Calculated properties

| formula | space group | method | remark | enthalpy of mixing ΔH_mix from the I4/m end members Ca5Se4Te and Cd5Se4Te [meV atom⁻¹] |
|---|---|---|---|---|
| monoclinic CaCd4Se4Te | #8 | optB88-vdW | doubtful: the cell and its end members may not have kept one structure | 5.275 |